Calculated properties

Cu2ZnSnSe3Te [Cm], Mg substituting for Zn, 1 in 4 | r²SCAN | substitutional energy -1.07 eV
NaB6C [Amm2, No. 38] | PET-MAD-S 1.6 (machine-learned potential) | elastic-constant Debye temperature T_D 1346 K
Ti4GaGe7 [C2, No. 5], neutral antisite Ga on the Ge sublattice (Ga_{Ge}) (site 5 of 5), 48-atom cell, from the pure elements | r²SCAN | formation energy -0.12 eV
PbTi3O7 [P21/m, No. 11] | r²SCAN | calculated widest gap in the density of states around E_F 2.355 eV | calculated E_gap (HOMO-LUMO) 2.355 eV
Ru2CoNi2Al5 [P4/mmm] | SevenNet-l3i5 (machine-learned potential) | volume per atom 12.6 Å³/atom
chalcopyrite ZnSiAs2 [I-42d], Au substituting for Si, 1 in 10 | HSE | calculated widest gap in the density of states around E_F 1.307 eV | calculated E_gap (HOMO-LUMO) 0.000 eV [experimental value: undoped ZnSiAs2 (chalcopyrite, I-42d): band gap 1.7 eV (300 K, direct)]
TaMo10 [C2/m, No. 12] | v2-sregTM | calculated energy gap 0.00 eV
Mg2CdTe3 [Cc, No. 9], (0 1 0) slab, 13.7 Å film | TASK | conduction band minimum below the vacuum level 2.59 eV
Pt2Te3 [R-3m, No. 166], Sb on the Pt site (Sb_{Pt}) (next to 3 Pt and 3 Te), 1 in 16 | optB88-vdW | density of states within about 0.4 eV of the Fermi energy 0.390 states/eV per atom
barium oxide [F-43m, No. 216] | GGA-PBEsol | G_Hill 9.95 GPa | E_Hill 28.14 GPa | elastic tensor component C11 60.81 GPa | elastic tensor component C12 51.83 GPa | elastic tensor component C44 16.82 GPa | Voigt-Reuss-Hill Poisson ratio ν_VRH 0.414 [experimental value: BaO (rock salt, Fm-3m): shear modulus 36.7 GPa (280 K, adiabatic, Hill average of single-crystal constants, ultrasonic pulse), Poisson's ratio 0.287 (296 K, adiabatic, Hill average of single-crystal constants, ultrasonic pulse)]
Y2ZrO5 [C2/c, No. 15] | HSE | calculated widest gap in the density of states around E_F 5.888 eV | calculated E_gap (HOMO-LUMO) 5.888 eV
InAl3P2Sb2 [R3m], (11-20) surface, 6.3 Å film | vdW-DF2 | VBM depth below vacuum 5.39 eV